At the DFT (r2SCAN) level, V2BeSiO8 in P-4 shows an electronic permittivity by r2SCAN of 2.75.